formula	symmetry	theory	mean atomic volume [Å^3/atom]
ordered RbI₀.₂₅Cl₀.₇₅	Pm3̄m, No. 221	PBE+D3	42.5